First-principles data

GGA-PBE gives Ca4Co13B4 (Cmmm) a cell volume per atom of 13.7 Å³/atom.

HSE06 predicts that Eu2SrP2O8 (R-3m) has a total magnetic moment per atom of 1.08 μB/atom.

GGA-PBEsol predicts that LuScInN3 (Imm2) has a D_calc of 8.453 g cm⁻³, an average nearest-neighbor distance of 2.275 Å, a cell length a of 3.279 Å, a lattice constant b of 4.636 Å, a c of 9.737 Å and an average of the 6 shortest interatomic distances from the Lu site of 2.319 Å.

r2SCAN+rVV10 predicts that GeSi7C8 (P3m1) (remark: doubtful: the result may have an error that comes from the set-up or the analysis) has an average electron effective mass of 0.36 m_e.

SevenNet-0 (machine-learned potential) predicts that WMo4As3P2 (Cm) (ε_biax = -1% in the (010) plane) has a cell volume per atom of 15.9 Å³/atom.

r²SCAN predicts that Rb2PbSnF6 (P4/mmm) (lattice parameters set to Cs2PbSnF6 values) has a mh* (harmonic average over directions) of 0.319 m_e.

GGA-PBEsol predicts that PbGe7 (P3m1) (+1.2% uniaxial strain parallel to [1-100]) has a mean density of states in a window of roughly ±0.2 eV centred on EF of 0.150 states/eV per atom.

SevenNet-0 (machine-learned potential) predicts that MgZnSbI (P3m1) (remark: doubtful: it relaxed to a cell whose proportions differ from the given one's by over 8%) has a bulk modulus of 33 GPa.